Computed values

With r²SCAN+rVV10, we obtain for P63/mmc RhTe(10-11) on Fmmm Cs2P3(001) a minimum distance across the interface d<sub>min</sub> of 3.67 Å and an interface dipole of 3.30 eV.